PBE predicts that InGa2Al2As5 [Cm, no. 8] has a hole effective mass m_h* harmonically averaged over directions of 0.102 m_e. PET-OMat-S (machine-learned potential) predicts that RhPtCu6 [P-6m2] has a volume per atom of 12.7 Å³ per atom. PBE gives Sn5STe4 [I4/mmm, no. 139] a calculated density of 6.007 g/cm³, a mean nearest-neighbour (NN) spacing of 3.066 Å, a unit-cell edge length a of 4.466 Å, a lattice parameter c of 31.49 Å and an avg. NN distance at the Sn site (6 neighbors) of 3.159 Å. PBE gives a freestanding sheet of CrCl3 (chromium(III) chloride) (on the lattice of CrBr3) a calculated bandgap energy of 1.38 eV.